Computed values

Q: What does PET-OMat-S (machine-learned potential) give for a V_Hg[0] center in trigonal La-Pd-Hg compound LaPdHg (P31m, no. 157) (supercell size: 27 atoms, reference: pure elements)?
A: The defect formation energy is 1.5 eV.

Task: estimate the LDA result for a V_Co[0] center in hexagonal scandium cobalt carbide (ScCo₂C) (P6₂22, no. 180) (supercell size: 36 atoms, reference: pure elements) (remark: doubtful: it includes the strain energy of another functional's geometry).
Answer: defect formation energy 1.8 eV